DFT results

Task: estimate the r²SCAN result for crystalline W3Nb/a-ZrO2, with 7 interfacial O atoms per nm² (remark: a learned potential made the glass; this method failed its lab check).
Answer: Φm,eff 4.297 eV

Task: estimate the HSE06+SOC result for the In0.6875Ga0.3125As0.375P0.625–Al0.375In0.625As heterointerface, (001) orientation, at the in-plane lattice constant of InP.
Answer: electron barrier from the first layer into the second layer 0.166 eV, hole barrier from the first layer into the second layer -0.054 eV, calculated band gap Eg of the first layer 1.037 eV and calculated band gap Eg of the second layer 1.149 eV

Task: estimate the r²SCAN+rVV10 result for RbO(011) on top of Na2HgO2(001).
Answer: ideal work of separation 0.24 J/m2, closest atomic contact across the interface 2.95 Å and interfacial dipole -0.31 eV

Q: What does r²SCAN give for a Mg2Y contact to AlN(0001)?
A: The interface energy per unit area is 0.77 J/m2.